Task: estimate the AM05 result for ScTiCu4GaAl (space group P4/mmm, no. 123).
Answer: E_f -0.4 eV/atom

Q: What does r²SCAN give for NiFe2ZnN (space group P4/mmm)?
A: The E_f is -0.1 eV/atom.

Q: What does GGA-PBEsol give for CdSnPSb (space group I2_12_12_1, no. 24)?
A: The E_f is 0.0 eV/atom.

Task: estimate the HSE06 result for TaNbMo2P4 (space group Pmm2, no. 25).
Answer: E_f -0.9 eV/atom